First-principles data

ThOTe [P4/nmm] | derived from G₀W₀@HSE06 | G0W0 correction to the HSE06 band gap 0.67 eV
O9Ta2Te2 [P21/c] | derived from G₀W₀@HSE06 | G0W0 correction to the HSE06 band gap 0.90 eV
HgZn3Te4 [I-42m] | derived from G₀W₀@HSE06 | G0W0 correction to the HSE06 band gap 0.33 eV
Be2SSe [P-4m2] | derived from G₀W₀@HSE06 | G0W0 correction to the HSE06 band gap 0.97 eV